Calculated properties

According to r2SCAN+rVV10, Ag2AuSnSe4 [I-42m] has a wavelength of the dip in R(λ) of 530 nm and a R at the reflectance dip of 16 %.